Relaxed structures from a DFT study of MgZnO2 (Pmc21) with W on 12.5% of the Mg sites (2.6×10²¹ cm⁻³); ordered alloy, periodic array of neutral dopants, at the undoped r2SCAN lattice

They can include metastable forms, forms that only their symmetry keeps from distorting, and reference structures, such as a clean host or a free molecule. Many lattices were held, and may come from another functional.

A doped cell (7 Mg, 16 O, 1 W and 8 Zn atoms, net moment 2 μB), relaxed in r2SCAN on the undoped crystal's lattice:
32
Lattice="0 -5.614 5.1527 0 5.614 5.1527 -6.5291 0 -5.1527" pbc="T T T"
Mg -6.478 -0.964 -2.39
O -4.869 -1.916 -1.906
Mg -3.258 0.859 -0.043
Zn -4.765 3.707 -0.039
Zn -4.915 -1.863 0.055
Mg -6.527 1.039 0.069
O -4.953 -3.726 0.55
O -6.52 -0.848 0.627
O -1.588 1.798 0.608
O -4.831 1.869 0.605
O -3.362 -0.932 0.679
O -5.697 5.059 1.037
Zn -4.959 -3.793 2.529
Zn -1.709 -3.711 2.494
Mg -3.365 4.664 2.455
Mg -3.263 -1.008 2.616
Zn -4.794 1.89 2.582
Zn -1.66 1.807 2.697
O -1.767 3.68 2.957
O -3.288 -4.7 3.125
O -4.928 -1.906 3.168
O -1.596 -1.906 3.195
O -6.469 0.889 3.159
O -3.273 0.854 3.213
O -0.026 0.926 3.275
Zn -1.626 4.008 5.012
W -0.178 -4.982 5.09
Zn -1.54 -1.864 5.187
Mg -3.268 0.995 5.173
O -3.129 -0.91 5.655
O -1.636 2.01 5.697
Mg -0.073 -1.054 7.736

A doped cell (7 Mg, 16 O, 1 W and 8 Zn atoms, net moment 2 μB), relaxed in r2SCAN on the undoped crystal's lattice:
32
Lattice="0 -5.614 5.1527 0 5.614 5.1527 -6.5291 0 -5.1527" pbc="T T T"
O -4.905 -1.793 -2.095
Zn -4.932 -1.71 -0.135
Mg -3.397 0.955 -0.138
Zn -4.806 3.69 -0.051
O -4.847 -3.719 -0.011
O -3.289 -0.881 0.521
O -4.844 1.922 0.689
Mg -3.276 -0.951 2.487
Mg -3.253 4.663 2.487
Zn -5.187 -3.853 2.593
Mg 0 -0.834 2.601
Zn -1.343 1.761 2.593
Zn -1.724 -3.724 2.69
Zn -4.805 1.89 2.69
O -3.421 -4.694 3.051
O -4.859 -1.931 3.146
O -1.624 -1.793 3.058
O -3.108 0.92 3.051
O -1.67 3.683 3.146
O 0 0.774 3.713
Zn -1.597 -1.71 5.017
Mg -3.132 0.955 5.014
O -1.682 -3.719 5.142
Zn -1.723 3.69 5.102
W 0 -4.572 5.423
Mg 0 0.957 5.615
O -3.24 -0.881 5.674
O 0 4.727 5.666
O -1.685 1.922 5.841
O 0 -1.024 5.867
Mg 0 -1.058 7.808
O 0 0.878 8.155

A doped cell (7 Mg, 16 O, 1 W and 8 Zn atoms, net moment 2 μB), relaxed in r2SCAN on the undoped crystal's lattice:
32
Lattice="0 -5.614 5.1527 0 5.614 5.1527 -6.5291 0 -5.1527" pbc="T T T"
O -4.903 -1.693 -2.165
Zn -5.213 -1.887 -0.13
Mg -3.384 0.806 0.002
Zn -4.794 3.809 0.012
O -3.497 -1.075 0.526
O -4.854 1.922 0.605
O -4.836 -4.373 0.847
O -1.693 1.241 0.847
Mg 0 -0.796 2.394
Mg -3.33 -0.916 2.49
Mg -3.199 4.698 2.49
Zn -1.681 -3.584 2.571
Zn -4.848 2.03 2.571
Zn -4.849 -3.741 2.729
Zn -1.68 1.873 2.729
O -1.626 -1.693 2.987
O -3.173 -4.684 3.219
O -4.877 -1.868 3.174
O -3.356 0.93 3.219
O -1.652 3.746 3.174
O 0 0.981 3.251
Zn -1.316 -1.887 5.022
W 0 -4.306 5.126
Mg -3.145 0.806 5.155
Mg 0 1.113 5.2
Zn -1.735 3.809 5.164
O 0 4.707 5.556
O -3.032 -1.075 5.678
O -1.675 1.922 5.757
O 0 -0.643 5.906
Mg 0 -0.971 7.809
O 0 0.967 8.373
